Simulation summary

| formula | symmetry | system | method | theoretical E_g [eV] |
|---|---|---|---|---|
| SnGe5C2 | R3m | -1.5% biaxial strain in the (0001) plane | DFT-r2SCAN | 0.00 |
| tetragonal ScNbIn | No. 107 | - | DFT-HSE06 | 0.00 |